DFT results

Mn2BiP2 (space group P63/mmc, hexagonal) was studied in rev-vdW-DF2, where its volume equals 16.9 Å³ per atom.